Simulation summary

DFT (PBEsol) gives tetragonal ZrO2 (remark: doubtful) a hole effective mass mh* harmonically averaged over directions of 1.477 m₀.
DFT (r2SCAN) predicts that germanium substituting for aluminum (site 1 of 2) in ordered Sc0.5Al0.5N in Cm, no. 8 (1 out of 9) has a length of lattice vector a of 5.908 Å, a lattice parameter b of 10.18 Å, a lattice parameter c of 4.814 Å, an average bond length at the dopant site (4 nearest neighbors) of 1.850 Å and a relative variation of the volume per atom of -0.410 %.
DFT (r2SCAN) predicts that the GaMg2Li (110) surface in Fm-3m, no. 225 (4.6 Å thick layer) has a calculated VBM–CBM gap of 0.00 eV.
DFT (r2SCAN) predicts that AlGa3As3Sb in Cm, no. 8 (remark: doubtful: so small a gap may close between the k-points) has a calculated VBM–CBM gap of 0.08 eV.
DFT (r2SCAN) gives the half-Heusler SnNiHf (110) surface in F-43m, no. 216 (10.8 Å thick layer) a work function Φ of 4.32 eV.
DFT (PBEsol) gives the alpha-quartz SiO2 (0001) surface (5.5 Å thick layer) an electron affinity of 5.04 eV. As measured, SiO2 (phase not stated) has an electron affinity of 0.9 eV.
RPBE gives Cd2AsCl in P3m1, no. 156 a calculated VBM–CBM gap of 0.00 eV.
r2SCAN+D3(BJ) gives Mo3WSSe7 in Cm, no. 8 an average volume per atom of 20.2 Å³ per atom.
DFT (LDA) gives Ga2Al3As5 in Cm (remark: doubtful: it includes the strain energy of another functional's geometry) a heat of formation of -0.40 eV per atom.
DFT (LDA) gives CdCs2Cl3F in I4mm, no. 107 a CBM effective mass of 0.51 m₀.
DFT (r2SCAN) gives the η2-CuAl (100) surface in C2/m, no. 12 (6.0 Å thick layer) a D(E) averaged from about 0.2 eV below to about 0.2 eV above EF of 0.413 states/eV per atom.
rSCAN predicts that tetragonal SrSnO3 in I4/mcm has a heat of formation of -2.52 eV per atom.